First-principles data

gaseous CuCp(N2), name: (cyclopentadienyl)(dinitrogen)copper
functional: ωB97X-D3(BJ)
Hirshfeld partial charge on copper: 0.39 e
Hirshfeld charge on the Cp ligand: -0.39 e
Hirshfeld charge on the dinitrogen ligand: 0.00 e

gaseous CuCl(NH2)⁻, singlet, anion of: amidochlorocopper
functional: ωB97X-D3(BJ)
Hirshfeld partial charge on copper: 0.10 e
Hirshfeld partial charge on chlorine: -0.58 e
Hirshfeld charge on the NH2 ligand: -0.51 e